Computed values

zincblende GeSi, vacancy on the germanium sublattice next to carbon at the silicon position, ordered alloy, total magnetic moment 1 μB for q = -1 and 0 μB for q = -2 by r2SCAN meta-GGA (remark: the same atoms are lower as another defect; from an extrapolated curve; such barriers missed their lab check, and real ones can be far lower) => E_b,p (classical, CC diagram, q = -2 before capture) 0.50 eV
H-occupied O vacancy in amorphous In-Sb oxide with In:Sb = 5:1 by HSE06 (relaxed in HSE06) (remark: a learned potential made the glass; not checked against measurements; in r2SCAN it would probably ionise first at some sites) => standard deviation among sites of the lowest single-hop barrier for hydrogen hopping from a metal to a hydroxyl, charge state +1 0.57 eV, SD over sites of the lowest one-hop barrier, H moving among the metal atoms, q = +1 0.61 eV